Simulation summary

Q: What does r²SCAN give for the (110) surface of Pt4AlGe3 [Cm]?
A: The surface energy is 1.01 J/m2.